DFT results

According to HSE06+D3(BJ), a sheet of I1 N1 Th1 [P4/nmm, No. 129] (3 layers) has an electron affinity of 2.8 eV.
According to DFT-PBEsol, a (100)-oriented surface of Au4 In1 Si1 [P-1, No. 2] (4.5 Å film) has a theoretical band gap of 0.0 eV.
According to DFT-HSE06, a (001)-oriented surface of Ag1 Mg6 Pt5 [P2/m, No. 10] (20.5 Å film) has a work function of 4.3 eV.
At the r²SCAN+rVV10 level, a neutral Tl interstitial in Li2TlBiCl6 [R-3] (30-atom cell) shows a net spin moment of the cell of 1 μB and a largest spin moment on one atom of 0.378 μB.
At the DFT-r2SCAN level, Mg4Rh2PtAu [R-3m] shows a formation energy of -0.7 eV/atom.
According to DFT-PBEsol, As3 Ca6 Cu6 P1 Sb2 [P-6, No. 174] has a formation energy of -0.7 eV/atom.
According to DFT-PBEsol, a (101) film of Cu1 Ir1 Ru1 (about 10 Å thick) has a lattice constant a of 2.683 Å, a lattice constant b of 11.16 Å, a mean distance to the nearest neighbour of 2.541 Å and a height between the outermost atoms of 9.242 Å.
At the WC level, W_Sc in AlB2-type ScB2 (1 in 8) shows a density of states within about 0.4 eV of the Fermi level of 0.228 states/eV per atom.
According to DFT-HSE06, Au7CuAl2 [I4/mmm] has a theoretical band gap of 0.0 eV.
At the DFT-PBEsol level, In2 N1 Zr4 [I41/amd, No. 141] shows a density of states within about 0.4 eV of the Fermi level of 0.623 states/eV per atom, a shear modulus (Hill average) of 57.36 GPa, a Young's modulus (Hill average) of 149.7 GPa, an elastic constant C11 of 238.0 GPa, an elastic constant C12 of 97.73 GPa and an elastic constant C13 of 81.91 GPa.
According to DFT-PBEsol, Hf2 Rh3 Zr3 [Immm, No. 71] has a bulk modulus of 155 GPa.
According to DFT-r2SCAN, Mn_i⁰ in Mn1 Sn4 [Fmmm, No. 69] (30-atom cell) has a density of states within about 0.4 eV of the Fermi level of 0.447 states/eV per atom, a spin polarisation near the Fermi level of -3.43 %, a net spin moment of the cell of 3.447 μB and a largest spin moment on one atom of 3.470 μB.
According to DFT-HSE06, a neutral Si vacancy (site 1 of 8) in SnSi8C [Cm] (30-atom cell) has a density of states within about 0.4 eV of the Fermi level of 0.261 states/eV per atom.
According to DFT-PBEsol, V_Au⁰ (4-fold site) in Au3 Ba2 Mg1 Zn4 [P-4m2, No. 115] (30-atom cell) has a density of states within about 0.4 eV of the Fermi level of 0.553 states/eV per atom.
According to HLE17, O_i⁰ in Ge1 Hf1 [Fm-3m, No. 225] (32-atom cell) has a density of states within about 0.4 eV of the Fermi level of 0.268 states/eV per atom.
According to DFT-HSE06, the (100) surface of CaFeO2Cl [C2/m] (14.1 Å film) (remark: not the ground state) has a magnetic moment of 0.9 μB/atom.
According to vdW-DF3-opt1, C2 Hf1 Ta1 V1 [R3m, No. 160] (remark: doubtful: it includes the strain energy of another functional's geometry) has a formation energy of -0.6 eV/atom.
According to r²SCAN+SOC, a (110)-oriented surface of Cu1 Pd2 Ta1 [P4/mmm, No. 123] (4.0 Å film) has a surface energy of 2.1 J/m2.
At the BEEF-vdW level, Ga substituting for Sn (next to 1 Ge and 3 Sn) in Sn5Ge2Si5 [Pm] (1 in 10) shows a density of states within about 0.4 eV of the Fermi level of 0.124 states/eV per atom.
At the DFT-HSE06 level, Au_Sn⁰ in Au1 Sb1 Sn2 [R-3m, No. 166] (28-atom cell, from the pure elements) (remark: doubtful: it includes the strain energy of another functional's geometry) shows a formation energy of 0.3 eV.
At the DFT-PBEsol level, Ag_Ta in M'-YTaO4 [P2/c, No. 13] (1 in 4) shows a substitution energy of 12.7 eV.
According to DFT-HSE06, Ru_Ca in Ca1 O4 W1 [I41/a, No. 88] (1 in 8) has a theoretical widest gap near the Fermi level of 2.722 eV, a theoretical gap between filled and empty levels of 2.722 eV, a net spin moment of the cell of 4 μB and a largest spin moment on one atom of 3.285 μB.
At the DFT-PBEsol level, a (10-10)-oriented surface of Ce1 Pb1 Rh1 [P-62m, No. 189] (13.1 Å film) shows a surface energy of 1.2 J/m2.
At the DFT-HSE06 level, a (001)-oriented surface of O4 Si1 Ti1 [P21/c, No. 14] (9.5 Å film) shows an ionization potential of 7.5 eV.